diffusion of the pair of substitutional W and a vacancy on Ti sites along the (011) twin boundary in C54 TiSi2, axes ordered a < b < c; RPBE (remark: not checked against measurements); E_seg relative to the same defect in bulk TiSi2 (negative = bound): -0.31 eV
diffusion of the interstitial C along the coincidence interface of C54 TiSi2(001) with Si-terminated 3C-SiC(111), SiC strained 1.6% and 1% to fit a 3:7 ratio of surface cells at 10.7° rotation, in the setting with a shortest and c longest; RPBE (remark: the same calculation in r2SCAN missed its lab check; an idealized interface); E_seg relative to the same defect in bulk TiSi2 (negative = bound): -1.79 eV